First-principles data

Crystal & Space group & Functional & Average bond length from P to its 3 closest atoms [Å] \\
\hline
AuPTeI & Pmc2₁ & PBE & 2.471 \\